Simulation summary

* L21 Co₂FeAl, Si substituting for Al, site fraction 1/8: HLE17 (remark: doubtful) density of states within about 0.4 eV of the Fermi energy 0.234 states/eV per atom, spin polarization near the Fermi level 37.45 %
* tetragonal Mg₃La₄Y in P4/mmm, No. 123, Ba substituting for La (13-fold site), site fraction 1/16: HSE (remark: doubtful: it includes the strain energy of another functional's geometry) ΔE_sub 0.63 eV